DFT results

With r2SCAN, we obtain for hexagonal NaPd₃Sn₂ in P6mm a bulk modulus B_0 of 89 GPa.

With r2SCAN+rVV10, we obtain for BiPdSe in P213 a bulk modulus B_0 of 92 GPa.

With r2SCAN, we obtain for orthorhombic Hf₂ZrN₄ in Pnma a bulk modulus B_0 of 197 GPa.

With r2SCAN+rVV10, we obtain for YIrCu in Pnma a bulk modulus B_0 of 138 GPa.

With r2SCAN+rVV10, we obtain for tetragonal LaCoB in P4/nmm a bulk modulus B_0 of 68 GPa.

With r2SCAN+rVV10, we obtain for monoclinic Cd₂ZnTe₃ in Cc a bulk modulus B_0 of 46 GPa.

Calculations on MnPd15Se32 in P-1 with r2SCAN yield a bulk modulus B_0 of 51 GPa.

Calculations on orthorhombic Cu₂MnTe₃ in Pmmn with r2SCAN yield a bulk modulus B_0 of 21 GPa.

With r2SCAN, we obtain for orthorhombic ZrO₂ in Pbcn a bulk modulus B_0 of 142 GPa. Measurements on ZrO2 (ZrO2 type, 7-coordinated, P21/c) find a bulk modulus of 210 GPa.

With r2SCAN+rVV10, we obtain for RbAs in P212121 a bulk modulus B_0 of 18 GPa.

With r2SCAN, we obtain for Fe3Ni12Ge in P4/mmm a bulk modulus B_0 of 211 GPa.

Calculations on L21 ScCu₂Ga with PBEsol yield a bulk modulus B_0 of 121 GPa.